{"compound": "Ag2BeSiO4", "space_group": "Pc", "method": "r²SCAN", "mean atomic volume [Å³/atom]": 11.2}
{"compound": "Cs4KVWO4F8", "space_group": "Pmm2", "method": "r²SCAN", "modulus of rigidity [GPa]": 12, "modulus of elasticity in tension [GPa]": 32}
{"compound": "BaEr2Se4", "space_group": "Pnma", "method": "r2SCAN+rVV10", "ρ [g/cc]": 6.68, "decomposition energy ΔE_d (compound minus competing phases) [meV/atom]": -71, "observed": "density 6.58 g/cm³ (CaFe2O4 type, X-ray)"}
{"compound": "TiPd2CuIn2", "space_group": "P-3m1", "system": "(11-20)-oriented surface", "method": "RPBE", "E_ads(H) from RPBE [eV]": -0.28}
{"compound": "Ni2IrPt", "space_group": "P4/mmm", "method": "r²SCAN", "modulus of rigidity [GPa]": 115, "modulus of elasticity in tension [GPa]": 301}
{"compound": "Ba8Ca8Mg7SiP16", "space_group": "Pm", "method": "LAK", "ρ [g/cc]": 3.27, "decomposition energy ΔE_d (compound minus competing phases) [meV/atom]": 62, "Fermi-level density of states [per eV per atom]": 0.15}
{"compound": "Ti2Nb4N3Cl4F2", "space_group": "C2/m", "system": "(001) surface", "method": "r2SCAN+D4", "surface energy γ [J m⁻²]": 0.09}
{"compound": "Na3Ti14N18", "space_group": "C2/m", "method": "r²SCAN", "calculated band gap [eV]": 0.00}
{"compound": "Cu3Mn2Ta2O12", "space_group": "Pn-3", "method": "r2SCAN+U", "maximum atomic magnetic moment μ_max [μB]": 2.58, "spontaneous magnetization [T]": 0.18, "min(E_non-FM) − E_FM [meV per magnetic atom]": -69}
{"compound": "K6Si2H5S4Cl", "space_group": "I4", "method": "HSE06", "calculated band gap [eV]": 4.82}
{"compound": "W3Pd", "space_group": "P4/nmm", "method": "r²SCAN", "bulk modulus B [GPa]": 291}
{"compound": "Sc7RhO12", "space_group": "C2/c", "system": "(1 1 0)-oriented surface", "method": "r²SCAN", "surface energy γ [J m⁻²]": 1.47}
{"compound": "PdSnIrSbS2", "space_group": "Pca21", "method": "r2SCAN+rVV10", "ρ [g/cc]": 8.84, "decomposition energy ΔE_d (compound minus competing phases) [meV/atom]": 28, "E_coh [eV atom⁻¹]": 4.63}
{"compound": "Ga32As8P23N", "space_group": "I-42m", "method": "r2SCANh", "calculated band gap [eV]": 1.64}
{"compound": "TiSi2O6", "space_group": "C2", "method": "r²SCAN", "ρ [g/cc]": 2.58, "decomposition energy ΔE_d (compound minus competing phases) [meV/atom]": 53, "E_coh [eV atom⁻¹]": 6.52}
{"compound": "Cs3Cu3Sb2O8", "space_group": "R-3m", "method": "r²SCAN", "bulk modulus B [GPa]": 20}